First-principles data

LAK with a full core hole on r²SCAN geometries gives an O atom (neighbours Ga at 1.85 Å (which has 4 O), Ga at 1.87 Å (4 O), In at 2.14 Å (5 O)) in amorphous In-Ga-Zn oxide (In:Ga:Zn = 1:2:1) (defect-free, quenched sample 1, 1 eV broadening, energy scale calibrated to ZnO's measured peak) (remark: such values missed their lab check; a learned potential made the glass) an onset of the O K-edge absorption (where the cross-section reaches 0.25 Mb) of 532.68 eV, a centroid of the O K-edge absorption (over 528 to 548 eV) of 538.27 eV and a peak energy of the O K-edge absorption (the only peak) of 535.8 eV. r²SCAN with a full core hole predicts that an O atom (of a hydroxyl; neighbours Ga at 1.84 Å (which has 4 O), In at 2.12 Å (5 O); H at 1.042 Å; 1.04 Å from the defect) at interstitial H (charge +1; as a hydroxyl; nearest metals Ga at 2.3 Å, In at 2.7 Å, In at 2.8 Å, Ga at 2.8 Å and In at 3.0 Å) in amorphous InGaZnO4 (spectral broadening 1 eV, measured ZnO peak used as the energy calibration standard) (remark: such values missed their lab check; a learned potential made the glass) has an onset of the O K-edge absorption (where the cross-section reaches 0.25 Mb) of 533.15 eV, a centroid of the O K-edge absorption (over 528 to 548 eV) of 539.63 eV, a peak energy of the O K-edge absorption (1st of 2 peaks) of 535.4 eV and a peak energy of the O K-edge absorption (2nd of 2 peaks) of 540.4 eV. LAK with a full core hole on r²SCAN geometries predicts that an O atom (neighbours In at 2.13 Å (which has 6 O), In at 2.16 Å (5 O), In at 2.27 Å (5 O), In at 2.28 Å (6 O)) in amorphous In-Ga-Zn-O (In:Ga:Zn = 5:1:3) (quenched structure 4, no defects, broadening of 1 eV, energy axis shifted so the ZnO peak matches experiment) (remark: such values missed their lab check; a learned potential made the glass) has an onset of the O K-edge absorption (where the cross-section reaches 0.25 Mb) of 531.89 eV, a centroid of the O K-edge absorption (over 528 to 548 eV) of 537.83 eV, a peak energy of the O K-edge absorption (1st of 2 peaks) of 533.6 eV and a peak energy of the O K-edge absorption (2nd of 2 peaks) of 538.0 eV. r²SCAN with half a core hole predicts that an O atom (neighbours Ga at 1.87 Å (which has 3 O), Ga at 1.87 Å (4 O), Ga at 1.94 Å (5 O); 2.42 Å from the defect) at an O vacancy (charge 0; the missing O was bonded to 3 Ga; nearest metals Ga at 1.3 Å, Ga at 1.7 Å, Ga at 3.0 Å, Ga at 3.2 Å and Ga at 3.3 Å) in amorphous Ga2O3 (1 eV broadening, energy scale calibrated to ZnO's measured peak) (remark: such values missed their lab check; a learned potential made the glass; includes a lasting rearrangement of the glass) has an onset of the O K-edge absorption (where the cross-section reaches 0.25 Mb) of 532.71 eV, a centroid of the O K-edge absorption (over 528 to 548 eV) of 539.24 eV, a peak energy of the O K-edge absorption (1st of 4 peaks) of 535.2 eV, a peak energy of the O K-edge absorption (2nd of 4 peaks) of 536.9 eV, a peak energy of the O K-edge absorption (3rd of 4 peaks) of 539.3 eV and a peak energy of the O K-edge absorption (4th of 4 peaks) of 543.6 eV. r²SCAN with a full core hole gives an O atom (neighbours Ga at 1.92 Å (which has 4 O), Zn at 2.16 Å (4 O), In at 2.20 Å (5 O), In at 2.25 Å (5 O)) in amorphous In-Ga-Zn-O (In:Ga:Zn = 5:1:6) (quenched structure 2, no defects, broadening of 1 eV, energy axis shifted so the ZnO peak matches experiment) (remark: such values missed their lab check; a learned potential made the glass) an onset of the O K-edge absorption (where the cross-section reaches 0.25 Mb) of 532.21 eV, a centroid of the O K-edge absorption (over 528 to 548 eV) of 537.92 eV and a peak energy of the O K-edge absorption (the only peak) of 533.9 eV. LAK with a full core hole on r²SCAN geometries gives the mean spectrum of 8 random O atoms in amorphous In2O3 (quenched structure 2, no defects, broadening of 1 eV, energy axis shifted so the ZnO peak matches experiment) (remark: such values missed their lab check; a learned potential made the glass) an onset of the O K-edge absorption (where the cross-section reaches 0.25 Mb) of 531.26 eV, a centroid of the O K-edge absorption (over 528 to 548 eV) of 538.24 eV, a peak energy of the O K-edge absorption (1st of 2 peaks) of 533.2 eV and a peak energy of the O K-edge absorption (2nd of 2 peaks) of 537.5 eV. LAK with a full core hole on r²SCAN geometries gives an O atom (neighbours Ga at 1.86 Å (which has 4 O), In at 2.05 Å (5 O), In at 2.10 Å (5 O)) in amorphous In-Ga-Zn-O (In:Ga:Zn = 4:1:1) (quenched structure 3, no defects, broadening of 1 eV, energy axis shifted so the ZnO peak matches experiment) (remark: such values missed their lab check; a learned potential made the glass) an onset of the O K-edge absorption (where the cross-section reaches 0.25 Mb) of 531.86 eV, a centroid of the O K-edge absorption (over 528 to 548 eV) of 538.82 eV, a peak energy of the O K-edge absorption (1st of 5 peaks) of 534.3 eV, a peak energy of the O K-edge absorption (2nd of 5 peaks) of 538.0 eV, a peak energy of the O K-edge absorption (3rd of 5 peaks) of 540.6 eV and a peak energy of the O K-edge absorption (4th of 5 peaks) of 543.1 eV. r²SCAN with a full core hole predicts that an O atom (neighbours Zn at 1.98 Å (which has 4 O), In at 2.05 Å (4 O), Zn at 2.10 Å (4 O), In at 2.12 Å (6 O)) in amorphous In-Ga-Zn-O (In:Ga:Zn = 2:1:2) (quenched structure 2, no defects, broadening of 1 eV, energy axis shifted so the ZnO peak matches experiment) (remark: such values missed their lab check; a learned potential made the glass) has an onset of the O K-edge absorption (where the cross-section reaches 0.25 Mb) of 531.51 eV, a centroid of the O K-edge absorption (over 528 to 548 eV) of 538.86 eV, a peak energy of the O K-edge absorption (1st of 2 peaks) of 533.7 eV and a peak energy of the O K-edge absorption (2nd of 2 peaks) of 540.3 eV.